Simulation summary

r²SCAN run on orthorhombic AlLaPt (Pnma), Ir substitutional on Pt, 1 in every 8 substituted finished: electronic density of states near the Fermi level (within about 0.4 eV) = 0.451 states/eV per atom